| compound | space group | theory | mean atomic volume [Å3/atom] |
|---|---|---|---|
| CuAu-ordered GaAs0.5P0.5 | - | r²SCAN+rVV10 | 21.2 |
| Cu3S4 | Fd-3m | r²SCAN | 16.4 |